Calculated properties

gaseous AlBr3(NHMe2), name: tribromo(dimethylamine)aluminium; binary-encounter-Bethe (BEB) theory on G0W0 levels//ωB97X-D3(BJ) (remark: this method missed its lab check); maximum total ionisation cross section by electron impact: 24.0 Å²
gaseous SiMe3(iPr), name: isopropyltrimethylsilane; binary-encounter-Bethe (BEB) theory on Hartree-Fock orbitals with an ωB97M-V threshold (remark: this method missed its lab check); maximum total ionisation cross section by electron impact: 20.1 Å²
gaseous Zn(OMe)2, name: dimethoxozinc; binary-encounter-Bethe (BEB) theory on Hartree-Fock orbitals with an ωB97M-V threshold (remark: this method missed its lab check); maximum total ionisation cross section by electron impact: 11.5 Å²
gaseous BMe2(OPh), name: dimethyl(phenoxy)borane; binary-encounter-Bethe (BEB) theory on G0W0 levels//ωB97X-D3(BJ) (remark: this method missed its lab check); maximum total ionisation cross section by electron impact: 23.6 Å²
gaseous NHCl, name: chlorohydridonitrogen; binary-encounter-Bethe (BEB) theory on G0W0 levels//ωB97X-D3(BJ) (remark: this method missed its lab check); maximum total ionisation cross section by electron impact: 5.54 Å²
gaseous Zn(iPr), name: isopropylzinc; binary-encounter-Bethe (BEB) theory on G0W0 levels//ωB97X-D3(BJ) (remark: this method missed its lab check); maximum total ionisation cross section by electron impact: 12.6 Å²
gaseous ZnEt2, name: diethylzinc (DEZ); binary-encounter-Bethe (BEB) theory on G0W0 levels//ωB97X-D3(BJ) (remark: this method missed its lab check); maximum total ionisation cross section by electron impact: 15.6 Å²
gaseous Ti(SiMe3)Cl3, name: trichloro(trimethylsilyl)titanium; binary-encounter-Bethe (BEB) theory on G0W0 levels//ωB97X-D3(BJ) (remark: not checked against measurements); maximum total ionisation cross section by electron impact: 27.0 Å²; electron kinetic energy at the ionisation cross-section peak (E_peak): 69 eV
gaseous Cr(CO)4(PF3), name: tetracarbonyl(trifluorophosphine)chromium; binary-encounter-Bethe (BEB) theory on Hartree-Fock orbitals with an ωB97M-V threshold (remark: not checked against measurements); maximum total ionisation cross section by electron impact: 18.6 Å²; electron kinetic energy at the ionisation cross-section peak (E_peak): 104 eV
gaseous GeCl3(OSiH3), name: trichloro(siloxy)germane; binary-encounter-Bethe (BEB) theory on G0W0 levels//ωB97X-D3(BJ) (remark: this method missed its lab check); maximum total ionisation cross section by electron impact: 18.1 Å²
gaseous SnF4(PMe3), name: tetrafluoro(trimethylphosphine)tin; binary-encounter-Bethe (BEB) theory on Hartree-Fock orbitals with an ωB97M-V threshold (remark: this method missed its lab check); maximum total ionisation cross section by electron impact: 16.7 Å²
gaseous GeH3(NMe2), name: (dimethylamino)germane; binary-encounter-Bethe (BEB) theory on G0W0 levels//ωB97X-D3(BJ) (remark: this method missed its lab check); maximum total ionisation cross section by electron impact: 13.3 Å²
gaseous Nb(NtBu)Br2, name: dibromo(tert-butylimido)niobium; binary-encounter-Bethe (BEB) theory on G0W0 levels//ωB97X-D3(BJ) (remark: not checked against measurements); maximum total ionisation cross section by electron impact: 27.2 Å²; electron kinetic energy at the ionisation cross-section peak (E_peak): 68 eV
gaseous SbEtCl2, name: dichloro(ethyl)antimony; binary-encounter-Bethe (BEB) theory on G0W0 levels//ωB97X-D3(BJ) (remark: this method missed its lab check); maximum total ionisation cross section by electron impact: 17.5 Å²
gaseous GaH2(NEt2), name: (diethylamido)dihydridogallium; binary-encounter-Bethe (BEB) theory on G0W0 levels//ωB97X-D3(BJ) (remark: this method missed its lab check); maximum total ionisation cross section by electron impact: 18.3 Å²
gaseous Al(iPr), name: isopropylaluminium; binary-encounter-Bethe (BEB) theory on G0W0 levels//ωB97X-D3(BJ) (remark: this method missed its lab check); maximum total ionisation cross section by electron impact: 13.2 Å²